Cs2S4SiSr [P21/c] by r2SCAN meta-GGA → rigidity modulus 12 GPa, Young modulus 31 GPa